Si on Ga's site next to Zn on Ga's site in wurtzite GaN [P63mc] (charge 0, atom: Zn with 4 N at 2.00 to 2.10 Å, part of the defect) was studied in r²SCAN ΔSCF (remark: such values missed their lab check, which had only other elements), where its Zn 2p core-level binding energy shift relative to substitutional Zn on the Ga site in charge state -1 equals 0.56 eV, its initial-state Zn 2p binding-energy shift with respect to the Zn_Ga defect with charge -1 equals 0.54 eV and its core-hole screening contribution to the Zn 2p binding-energy shift with respect to substitutional Zn_Ga with charge -1 equals 0.02 eV.